First-principles data

The ligand transfer F* + BCl3 → Cl* + BFCl2, which hands Cl to a top In atom (originally bonded to 6 F; already with 1 Cl in place of as many F) on InF₃ (011̄2) (1.17 nm² slab cell) was studied in RPBE//r2SCAN+rVV10 (remark: not checked against measurements), where its E_ads before reaction (negative = bound) equals -0.35 eV, its E_rxn, isolated reactants to isolated products equals -0.36 eV, its final-state energy before desorption, relative to the separated reactants equals -0.88 eV and its product desorption energy equals 0.51 eV.
the Rh/Ru/Rh via interface, fcc Rh(111) on both sides, with 7 atomic planes of hcp Ru(0001) (listed from the bottom up, strained by up to 0.4%, close-packed rows parallel, the two leads twinned) was studied in r2SCAN meta-GGA (remark: an idealized interface), where its interplanar spacing across the interface between Ru and the upper Rh equals 2.16 Å and its shortest ruthenium–rhodium distance between the ruthenium and the rhodium on top of it equals 2.66 Å.